According to SCAN+rVV10, tetragonal Ca4ClSbSe2 (I4/mmm, #139) has a volume of 27.4 Å³ per atom.
At the SevenNet-l3i5 (machine-learned potential) level, tetragonal MnPbSc (P4/nmm, #129) shows a volume of 20.2 Å³ per atom.